{"compound": "tetragonal NiVLaP₂", "space_group": "I4̄m2", "system": "(100)-oriented surface, slab thickness = 7.6 Å", "method": "DFT (PBEsol)", "magnetic moment [μB per atom]": 0.27}
{"compound": "MnNi2Cu", "space_group": "I4/mmm", "method": "DFT (r2SCAN)", "magnetic moment [μB per atom]": 1.13}